[BEEF-vdW] Ca₂FeO₃ (#71) (remark: not the ground state; doubtful: the gap is so narrow that the bands may be inverted): electron effective mass m* = 2.04 m_e